| Crystal | Symmetry | Case | measured | Functional | Result |
|---|---|---|---|---|---|
| Ge2 Ni1 Ru1 | Pmc2_1, orthorhombic | - | - | PET-OMat-S (machine-learned potential) | lowest optical phonon at the zone centre (negative if imaginary) 97.91 cm⁻¹ |
| Al1 N5 Y4 | C2/m, monoclinic | - | - | MACE-MPA-0 (machine-learned potential) | lowest optical phonon at the zone centre (negative if imaginary) -165.1 cm⁻¹ |
| Ga2 Se1 Te1 | - | two-dimensional crystal | - | PBE | lowest optical phonon at the zone centre (negative if imaginary) 48.13 cm⁻¹ |
| Se1 Te1 W1 | - | two-dimensional crystal | - | r²SCAN | lowest optical phonon at the zone centre (negative if imaginary) 140.4 cm⁻¹ |
| cubic SrTiO3 | Pm-3m | +2% biaxial strain in the (110) plane, other dimensions held | unstrained SrTiO3 (Pm-3m): electronic permittivity = 6.1 (from refractive index squared); unstrained SrTiO3 (cubic, Pm-3m): refractive index = 2.409 (at 589 nm, synthetic) | PBE | lowest optical phonon at the zone centre (negative if imaginary) -224.2 cm⁻¹; mean electronic relative permittivity 6.436; long-wavelength refractive index (mean over directions) 2.537 |
| MoSeTe | - | sheet, +1.5% uniaxial strain in its plane, at right angles to a shortest lattice vector, other dimensions held | - | Stillinger-Weber (force field) | lowest optical phonon at the zone centre (negative if imaginary) 136.4 cm⁻¹ |
| N2 Sn1 Zn1 | R3m, rhombohedral | - | - | PBE+D3(BJ) | lowest optical phonon at the zone centre (negative if imaginary) 90.09 cm⁻¹ |
| CuPt-ordered In2PAs | - | uniaxial strain ε = -1% along [0001] | - | GFN1-xTB (tight binding) | lowest optical phonon at the zone centre (negative if imaginary) 26.96 cm⁻¹ |
| cubic Na3SbSe4 | - | -1% isotropic strain within the (001) plane | - | MACE-MPA-0 (machine-learned potential) | lowest optical phonon at the zone centre (negative if imaginary) 55.32 cm⁻¹ |
| Hf1 S4 Ti1 | P-3m1, trigonal | +2% isotropic strain within the (0001) plane | - | r2SCAN+D3(BJ) | lowest optical phonon at the zone centre (negative if imaginary) 28.99 cm⁻¹ |
| Cd1 Hg1 Se2 | P3m1, trigonal | uniaxial strain ε = +1.5% along [1-100] | - | PBE | lowest optical phonon at the zone centre (negative if imaginary) 27.82 cm⁻¹ |
| Pb1 Si3 | P3m1, trigonal | - | - | PBE | lowest optical phonon at the zone centre (negative if imaginary) 56.51 cm⁻¹ |
| C1 Ge4 Si4 Sn1 | R3m, rhombohedral | - | - | PET-OMat-S (machine-learned potential) | lowest optical phonon at the zone centre (negative if imaginary) 40.41 cm⁻¹ |
| Al1 In1 N4 Sc2 | P2/m, monoclinic | - | - | SevenNet-l3i5 (machine-learned potential) | lowest optical phonon at the zone centre (negative if imaginary) 90.79 cm⁻¹ |
| C40 CrSi2 | P6222 | at 1.5 GPa | - | PBEsol | lowest optical phonon at the zone centre (negative if imaginary) 206.2 cm⁻¹ |
| Cd2ZnS3 | P3m1 | - | - | PBE | lowest optical phonon at the zone centre (negative if imaginary) 38.23 cm⁻¹ |